Simulation summary

With DFT-r2SCAN, we obtain for MgZrIn6 (P4/mmm) a density of states at the Fermi level of 0.43 per eV per atom.

With DFT-r2SCAN, we obtain for La3Ga2Sn3 (Cmcm, orthorhombic) an unscreened free-electron (Drude) plasma energy of 2.74 eV, a smallest principal value of unscreened ħω_p of 2.63 eV, a lowest plasmon energy of 12.88 eV, a solar absorptance α_s (opaque) of 46 %, a VLT (10 nm film) of 21 % and a hyperbolic window width of 0.00 eV.

With r2SCAN+rVV10, we obtain for Sc(NH3)Cl3 (P-1) a ratio of bulk to shear moduli (K/G) of 2.48, a P-wave velocity V_P of 3.48 km s⁻¹, a transverse acoustic velocity of 1.78 km s⁻¹, an average acoustic velocity of 2.00 km s⁻¹, a Debye temperature θ_D of 233 K and a minimum lattice thermal conductivity κ_min of 0.60 W/mK.

With r2SCAN+rVV10, we obtain for RbGe2Br5 (Cmcm, orthorhombic) a d_NN(Ge–Br) of 2.59 Å and a d_NN(Rb–Br) of 3.44 Å.

Calculations on K3Sc2RhO6 (C2/m, monoclinic) with DFT-r2SCAN yield an electron effective mass m* of 5.00 mₑ.

With DFT-r2SCAN, we obtain for MnFeAl2 (Pmmm, orthorhombic) a density of states at the Fermi level of 0.40 per eV per atom.

With DFT-r2SCAN, we obtain for PuCm6O12 (R-3, rhombohedral) a d_NN(Pu–O) of 2.15 Å and a d_NN(Cm–O) of 2.28 Å.

With DFT-r2SCAN, we obtain for Tl2HgPdF6 (Fm-3m, cubic) an electric field gradient V_zz at Tl of -0.25 ×10²¹ V/m², an EFG asymmetry (Tl) of 0.00, an electric field gradient V_zz at F of 12.9 ×10²¹ V/m² and an EFG asymmetry (F) of 0.00.

With DFT-r2SCAN, we obtain for ScPdSn (P-62c, hexagonal) an unscreened plasma frequency of 1.95 eV, a Fermi velocity v_F (rms) of 3.02 ×10⁵ m/s, a product of electrical resistivity ρ and carrier mean free path λ of 41.9 ×10⁻¹⁶ Ω m², a minimum plasma energy ħω_p of 1.25 eV, a maximum plasma energy ħω_p of 2.88 eV and a ρλ product along the best axis of 22.0 ×10⁻¹⁶ Ω m².

Calculations on Cs3La(AsO4)2 (P-3m1) with DFT-HSE06 yield a calculated bandgap energy of 5.89 eV.

With r2SCAN shifted to the HSE06 gap, we obtain for silicon pyrophosphate (P63/m, hexagonal) a long-wavelength index of refraction of 1.57, a high-frequency relative permittivity of 2.47, an optical constant n at 589 nm of 1.58, an optical birefringence (λ → ∞) of 0.017, an optical birefringence at 589 nm of 0.017 and a constringence of 95.

Calculations on Ba3Ta2S7 (Cmmm) with r2SCAN+rVV10 yield a worst-axis resistivity scaling figure of merit ρ_0 × λ of 94.9 ×10⁻¹⁶ Ω m².